Simulation summary

According to r2SCAN shifted to the HSE06 gap, BeEuH₄ in Pnma has a refractive index at 589 nm (along a) of 3.31, a refractive index at 589 nm (along b) of 3.15 and a refractive index at 589 nm (along c) of 3.09.

According to r2SCAN shifted to the HSE06 gap + SOC, BiInK₂O in P2₁/m has a refractive index at 589 nm (along b) of 2.29, a refractive index at 589 nm (at 11° from c) of 2.61 and a refractive index at 589 nm (at 34° from a) of 3.12.

At the r2SCAN+rVV10 shifted to the HSE06 gap level, NpRb₃Sb₂Te₆ in C2/m shows a refractive index at 589 nm (perpendicular to the ab plane) of 3.21, a refractive index at 589 nm (at 7° from b) of 4.14 and a refractive index at 589 nm (at 7° from a) of 4.19.

According to r2SCAN+rVV10 shifted to the HSE06 gap, Ho₂BaS₄ in Pnma has a refractive index at 589 nm (along a) of 2.43, a refractive index at 589 nm (along b) of 2.49 and a refractive index at 589 nm (along c) of 2.47.

At the r2SCAN+rVV10 shifted to the HSE06 gap level, AgS3Br in P-1 shows a refractive index at 589 nm (at 45° from b) of 2.13, a refractive index at 589 nm (at 45° from c) of 2.17 and a refractive index at 589 nm (at 3° from a) of 2.66.

According to r2SCAN shifted to the HSE06 gap, TiAmCdSbO₇ in Imma has a refractive index at 589 nm (along a) of 2.16, a refractive index at 589 nm (along b) of 2.24 and a refractive index at 589 nm (along c) of 2.13.

According to r2SCAN+rVV10 shifted to the HSE06 gap, C38H32Cl4Si2 in P-1 has a refractive index at 589 nm (at 26° from a) of 1.64, a refractive index at 589 nm (at 14° from b) of 1.84 and a refractive index at 589 nm (perpendicular to the ab plane) of 1.98.

According to r2SCAN shifted to the HSE06 gap, Bi₃AgO₄Cl₂ in Amm2 has a refractive index at 589 nm (along a) of 2.33, a refractive index at 589 nm (along b) of 2.33 and a refractive index at 589 nm (along c) of 2.22.

According to r2SCAN+rVV10 shifted to the HSE06 gap, C₇H₅CuN₅O₃ in P1̄ has a refractive index at 589 nm (at 22° from c) of 1.47, a refractive index at 589 nm (at 47° from a) of 1.75 and a refractive index at 589 nm (at 35° from b) of 2.02.

At the r2SCAN shifted to the HSE06 gap level, AlTlLi₂O₄ in I4̄2m shows a refractive index at 589 nm (across c) of 2.00 and a refractive index at 589 nm (along c) of 1.94.

According to r2SCAN+rVV10 shifted to the HSE06 gap, Nb₂Se₉ in C2/c has a refractive index at 589 nm (along b) of 3.08, a refractive index at 589 nm (nearly perpendicular to the bc plane) of 3.30 and a refractive index at 589 nm (at 4° from c) of 4.63.

At the r2SCAN+U shifted to the HSE06 gap level, MoO₅P in Cc shows a refractive index at 589 nm (along b) of 1.97, a refractive index at 589 nm (at 28° from c) of 2.03 and a refractive index at 589 nm (at 56° from a) of 2.18.

According to r2SCAN+rVV10 shifted to the HSE06 gap, HgAgCl₄ in P2₁/c has a refractive index at 589 nm (at 12° from c) of 1.40, a refractive index at 589 nm (at 16° from a) of 1.80 and a refractive index at 589 nm (along b) of 2.24.

According to r2SCAN+rVV10 shifted to the HSE06 gap, F in Cmce has a refractive index at 589 nm (along a) of 1.24, a refractive index at 589 nm (along b) of 1.35 and a refractive index at 589 nm (along c) of 1.60.

According to r2SCAN shifted to the HSE06 gap + SOC, Ca₂TeAt₂ in P3̄m1 has a refractive index at 589 nm (across c) of 2.40 and a refractive index at 589 nm (along c) of 2.38.

According to r2SCAN shifted to the HSE06 gap, Na3Cu3P2 in R-3m has a refractive index at 589 nm (across c) of 5.06 and a refractive index at 589 nm (along c) of 3.14.